Calculated properties

Compound; Symmetry; Functional; Remark; Theoretical band gap [eV]
trigonal BiCdTeI₃; No. 156; hybrid DFT (HSE06); -; 2.05
hexagonal CdTaS₂; No. 194; rev-vdW-DF2; -; 0.00
NaTlMg6Se2S6; Fm-3m; hybrid DFT (HSE06); -; 1.82
orthorhombic (BF₃)(PF₃); No. 19; hybrid DFT (HSE06); -; 7.63
orthorhombic In₂HfO₅; No. 62; DFT (r2SCAN); -; 2.20
monoclinic Rb₂GaAlSn₄; No. 5; hybrid DFT (HSE06); -; 0.70
orthorhombic Zn₃TiGe₂N₆; No. 33; hybrid DFT (HSE06); -; 3.94
orthorhombic Tl₂SmCl₅; No. 62; hybrid DFT (HSE06); 4f levels left out; 4.31